DFT results

Formula; Symmetry; Theory; Result
Bi6O8S; R-3; GW (G0W0@r²SCAN); "theoretical minimum direct band gap 3.39 eV; renormalisation factor Z at the valence-band maximum 0.76; quasiparticle renormalization factor Z at the CBM 0.81; theoretical E_g (with SOC) 2.90 eV; theoretical direct band gap with SOC 3.16 eV"
ordered Hg0.5Cd0.5Se2C2N2; #82; r²SCAN shifted to the HSE06 gap; "refractive index n (λ → ∞) 2.00; optical permittivity ε_opt 4.01; refractive index at a wavelength of 589 nm 2.10; double refraction at long wavelengths 0.175; 589 nm birefringence 0.214; Abbe value 13"
CaMg2In5; #139; r2SCAN meta-GGA; "magnitude of the Mg quadrupole coupling constant 0.273 MHz; maximum magnesium nuclear quadrupole resonance (NQR) frequency 0.082 MHz"
rutile ferrous fluoride; -; GW (G0W0@r²SCAN); theoretical bandgap 4.1 eV